DFT results

B-substituted Si3Ge (P-4m2, 1.04% of Si atoms replaced, dopant density 3.8×10²⁰ cm⁻³), ordered alloy, periodic array of neutral dopants, site beside 4 Si, at the undoped r2SCAN lattice, site symmetry -42m by r²SCAN (remark: not checked against measurements; another form is close in energy, and other methods may prefer it) → linear lattice strain per dopant density -6.09 Å³, computed change in the band gap from the dopants' lattice strain alone -0.018 eV